DFT results

[DFT-r2SCAN] diamond cubic Si (space group Fd-3m), Se on Si's site next to Te on Si's site, net spin 1 μB at charge +1 and 0 μB at charge 0 (remark: depends on the cell's size; this method missed its lab check): charge-state transition level (+1/0) referenced to the VBM = 0.70 eV, charge-state transition level (+1/0) under the CBM = 0.07 eV
[r²SCAN+rVV10 with HSE06 band edges] rhombohedral Bi2Se3 (space group R-3m), Ta_i center (remark: a lower state may be missing; spin-orbit coupling matters here, and is left out; less sure for a partly filled d or f shell; an unsure finite-size correction; a charge may not be stable; this method missed its lab check): charge-state transition level (+5/+4) referenced to the VBM = 0.44 eV, charge-state transition level (+5/+4) under the CBM = 0.37 eV
[HISS] zincite (ZnO), Te_O center, net magnetization 0 μB (q = +2), 1 μB (q = +1) (remark: this method missed its lab check): charge-state transition level (+2/+1) referenced to the VBM = 1.25 eV, charge-state transition level (+2/+1) under the CBM = 2.22 eV
[DFT-r2SCAN] beta-Si3N4 (space group P63/m), (Mg_Si + Si_N) complex, 3-fold Si-coordinated N site, mean distance 1.73 Å, total magnetic moment 1 μB for q = +2 and 0 μB for q = +1, metastable configuration for q = +2 (remark: this method missed its lab check): charge-state transition level (+2/+1) referenced to the VBM = 0.95 eV, charge-state transition level (+2/+1) under the CBM = 4.04 eV
[HISS] HfZrO4 (space group Pc), N_i center, net magnetization 1 μB (q = 0), 0 μB (q = -1) (remark: this method missed its lab check): charge-state transition level (0/-1) referenced to the VBM = 3.31 eV, charge-state transition level (0/-1) under the CBM = 3.19 eV
[DFT-r2SCAN] zinc-blende BN, Mn_B center, net magnetization 4 μB (q = 0), 5 μB (q = -1) (remark: this method missed its lab check): charge-state transition level (0/-1) referenced to the VBM = 2.58 eV, charge-state transition level (0/-1) under the CBM = 2.42 eV
[r²SCAN+rVV10] In on S's site in free-standing monolayer 1T-HfS2 (remark: a shallow level, mostly set by the cell's size; depends on the cell's size; such values missed their lab check): charge-state transition level (+1/0) referenced to the VBM = 1.42 eV, charge-state transition level (+1/0) under the CBM = 0.21 eV, ε(+1/0) vs. vacuum = -5.29 eV
[dielectric-dependent range-separated hybrid r²SCAN] an adatom of Nb on free-standing monolayer 2H-MoS2 (remark: such values missed their lab check): charge-state transition level (+2/+1) referenced to the VBM = 0.42 eV, charge-state transition level (+2/+1) under the CBM = 2.34 eV, ε(+2/+1) vs. vacuum = -6.24 eV
[DFT-HSE06] anatase TiO2, Mn_Ti center, net magnetization 3 μB (q = 0), 4 μB (q = -1): charge-state transition level (0/-1) referenced to the VBM = 2.29 eV, charge-state transition level (0/-1) under the CBM = 1.39 eV
[DFT-r2SCAN] monoclinic HfO2 (space group P21/c), (F_O + S_O) complex, ground-state configuration in each charge state (remark: its two charges lie on unlike sites or axes; not checked against measurements): charge-state transition level (+1/-1) referenced to the VBM = 4.54 eV, shift per unit pressure of the (+1/-1) defect level measured from the valence band edge, ET − EV = 39 meV/GPa, linear pressure coefficient of E_CBM − ε(+1/-1) = -34 meV/GPa
[DFT-r2SCAN] 4H-SiC, (F_C + Si_C) complex, ground-state configuration in each charge state (remark: not checked against measurements): charge-state transition level (+3/+1) referenced to the VBM = 0.11 eV, shift per unit pressure of the (+3/+1) defect level measured from the valence band edge, ET − EV = -7 meV/GPa, linear pressure coefficient of E_CBM − ε(+3/+1) = 9 meV/GPa
[r²SCAN+rVV10 with HSE06 band edges] zinc-blende CdTe, Ti_Cd center (remark: spin-orbit coupling matters here, and is left out; less sure for a partly filled d or f shell; this method missed its lab check): charge-state transition level (+2/+1) referenced to the VBM = 0.33 eV, charge-state transition level (+2/+1) under the CBM = 1.25 eV, charge-state transition level (+1/0) referenced to the VBM = 0.89 eV, charge-state transition level (+1/0) under the CBM = 0.69 eV